HgSnAs2 in I-42d, (211) surface by r²SCAN+rVV10 -> specific surface energy 0.6 J m⁻²
(100)-oriented Au6 Cu5 surface in Immm by DFT (LDA) -> specific surface energy 1.6 J m⁻²
Ag8Cd15Ga8SnS32 in P1, (01-1) surface by DFT (r2SCAN) -> specific surface energy 0.3 J m⁻²
(10-10)-oriented B2 Co3 Y1 surface in P6/mmm, without spin polarization by RPBE -> specific surface energy 2.1 J m⁻²
CaZrO3 (calcium zirconate) in R3c, (01-12) surface by DFT (r2SCAN) -> specific surface energy 1.4 J m⁻²
(100)-oriented Be1 Cd1 Se2 surface in Pna21 by DFT (r2SCAN) -> specific surface energy 0.4 J m⁻²
(110)-oriented A15 Zr3Au surface in Pm-3n by DFT (r2SCAN) -> specific surface energy 2.0 J m⁻²
(20-1)-oriented Cu8 Ga7 O16 Sc1 surface in C2/m by DFT (r2SCAN) -> specific surface energy 0.8 J m⁻²
(11-23)-oriented Bi1 O6 Pr3 surface in R-3 by DFT (r2SCAN) -> specific surface energy 0.9 J m⁻²
K2Cd(SeO4)2·2H2O in P-1, (111) surface by DFT (r2SCAN) -> specific surface energy 0.2 J m⁻²
(110)-oriented Se12 Te17 surface in P1 by r²SCAN+rVV10 -> specific surface energy 0.3 J m⁻²
Sc3AgN in Pm-3m, (110) surface by DFT (r2SCAN) -> specific surface energy 1.6 J m⁻²
(01-12)-oriented Ir3 Mg2 Si1 surface in R-3m by DFT (r2SCAN) -> specific surface energy 1.7 J m⁻²
(130)-oriented Ga1 Lu15 O16 Se8 surface in Cm by DFT (r2SCAN) -> specific surface energy 0.8 J m⁻²
Zr2NbGe2 in P4/mbm, (100) surface by DFT (r2SCAN) -> specific surface energy 2.1 J m⁻²
(001)-oriented Pb1 Pd5 Se2 surface in I4/mmm by DFT (r2SCAN) -> specific surface energy 0.1 J m⁻²